Crystal & Symmetry & Case & Functional & Work function [eV] & experiment \\
\hline
PdNiSi$_{2}$ (110) & Pmm2 & 6.8 Å slab & PBEsol & 4.85 & - \\
NbReSi4 & C2/m & (100) surface, 7.9 Å film & PBE & 4.84 & - \\
HfWO$_{4}$ (010) & Pmmm & 17.1 Å slab & r2SCAN & 3.25 & - \\
rock-salt SnSe (110) & - & 14.7 Å slab & HSE03 & 4.34 & SnSe (Pnma): work function 3.9 eV \\